[Meep, on r2SCAN with the gap of HSE06] hexagonal Sr3In4Ga2As6 (P63mc): 365 nm transmittance as a wire-grid polarizer = 58 %
[Meep, on r2SCAN with the gap of HSE06] MgHf2CoNi2Sb3 (P3m1), gap: HSE06, wavelength: 365, period: 100, width: 30, height: 200: 365 nm transmittance as a wire-grid polarizer = 50 %
[Meep, on r2SCAN+rVV10] triclinic Ga8Bi3Sb5 (P1): 365 nm transmittance as a wire-grid polarizer = 58 %
[an index that was given by hand] monoclinic RhSbAs (P21/c), gap: HSE06, wavelength: 365, period: 100, width: 30, height: 150 (remark: with an index that was given by hand): 365 nm transmittance as a wire-grid polarizer = 58 %, n (film, λ = 365 nm) = 4.02, k_film(365 nm) = 2.49